First-principles data

DFT-r2SCAN run on AlVO₄ (aluminium orthovanadate) (Fd3̄m) (remark: without LO-TO splitting) finished: top optical phonon = 991 cm-1